Calculated properties

[r²SCAN] Rb3AlO3 (rubidium aluminum oxide) (space group C2/m, No. 12): max. polar LO freq. = 784 cm⁻¹
[r2SCAN and r2SCAN+rVV10] CdCl2 (cadmium chloride) (space group R-3m, No. 166): max. polar LO freq. = 239 cm⁻¹
[r²SCAN] SrIn2SnO6 (strontium indium tin oxide) (space group R-3, No. 148): max. polar LO freq. = 595 cm⁻¹
[r2SCAN+U and HSE06] Zr11VO24 (zirconium vanadium oxide) (space group Pmm2, No. 25): max. polar LO freq. = 790 cm⁻¹
[r²SCAN] Lu3TaO7 (lutetium tantalum oxide) (space group P-1, No. 2): max. polar LO freq. = 770 cm⁻¹
[r2SCAN+U and HSE06] Sr2Fe2O5 (strontium iron oxide) (space group Pbcm, No. 57): max. polar LO freq. = 715 cm⁻¹
[r2SCAN+U and HSE06] La3FeO6 (lanthanum iron oxide) (space group Cmc21, No. 36): max. polar LO freq. = 644 cm⁻¹
[r2SCAN+rVV10 and HSE06] CsEuBr3 (cesium europium bromide) (space group Pnma, No. 62): max. polar LO freq. = 176 cm⁻¹
[r2SCAN and r2SCAN+rVV10] SnS2C2N2 (space group P-1, No. 2): max. polar LO freq. = 2182 cm⁻¹
[r²SCAN] ScAuGe (space group F-43m): max. polar LO freq. = 234 cm⁻¹
[r²SCAN] ordered In0.25Ga0.75N (space group P-43m, No. 215): max. polar LO freq. = 688 cm⁻¹
[r²SCAN] SnBiSbO6 (space group P-31c, No. 163): max. polar LO freq. = 671 cm⁻¹
[r2SCAN and r2SCAN+rVV10] BaAu2SiS4 (space group I222): max. polar LO freq. = 520 cm⁻¹
[r²SCAN] SrZn2WN4 (strontium zinc tungsten nitride) (space group I-42m, No. 121): max. polar LO freq. = 838 cm⁻¹
[r2SCAN and r2SCAN+rVV10] ZnIn2Te4 (zinc indium telluride) (space group I-4, No. 82): max. polar LO freq. = 194 cm⁻¹
[r²SCAN] ThOS (space group P4/nmm, No. 129): max. polar LO freq. = 580 cm⁻¹
[r2SCAN+U and HSE06] FeSr4SbO8 (space group Cmmm, No. 65) (remark: has imaginary modes): max. polar LO freq. = 757 cm⁻¹
[r²SCAN] K2BeO2 (potassium beryllium oxide) (space group P21/c, No. 14): max. polar LO freq. = 1124 cm⁻¹
[r²SCAN] Cs2CrO4 (space group Pnma): max. polar LO freq. = 961 cm⁻¹
[r2SCAN and r2SCAN+rVV10] In2ZnTe2Se2 (space group C2, No. 5): max. polar LO freq. = 217 cm⁻¹
[r2SCAN and r2SCAN+rVV10] Ba3SrCa2S6 (barium strontium calcium sulfide) (space group C2/m, No. 12): max. polar LO freq. = 299 cm⁻¹
[r²SCAN] Ba5Re3O15Cl (space group P63cm): max. polar LO freq. = 942 cm⁻¹
[r²SCAN] CsBe2BO3F2 (space group R32, No. 155): max. polar LO freq. = 1380 cm⁻¹
[r2SCAN and r2SCAN+rVV10] In3AsSe6 (space group P-1, No. 2): max. polar LO freq. = 256 cm⁻¹
[PBEsol+U] NiVP2O8 (space group P21/m, No. 11): max. polar LO freq. = 1269 cm⁻¹
[r2SCAN and r2SCAN+rVV10] Ag4Hg3Sn2Se9 (silver mercury tin selenide) (space group P1, No. 1): max. polar LO freq. = 241 cm⁻¹
[r²SCAN] Sc3AlO6 (scandium aluminum oxide) (space group Cmc21, No. 36): max. polar LO freq. = 848 cm⁻¹
[r²SCAN] Sr2InAlO5 (strontium indium aluminum oxide) (space group Cmc21, No. 36): max. polar LO freq. = 812 cm⁻¹
[r2SCAN and HSE06] BiSc2IrO8 (bismuth scandium iridium oxide) (space group Cmmm, No. 65): max. polar LO freq. = 768 cm⁻¹
[r²SCAN] ZrO2 (zirconium oxide) (space group Pnma, No. 62): max. polar LO freq. = 736 cm⁻¹; vs observed: ZrO2 (fluorite, Fm-3m): zone-centre LO phonon 680 cm⁻¹
[r2SCAN and HSE06] CaCuCrS3 (calcium copper chromium sulfide) (space group P21/m, No. 11): max. polar LO freq. = 351 cm⁻¹
[r2SCAN+U and HSE06] CrBa2O3F (space group P4/nmm, No. 129): max. polar LO freq. = 643 cm⁻¹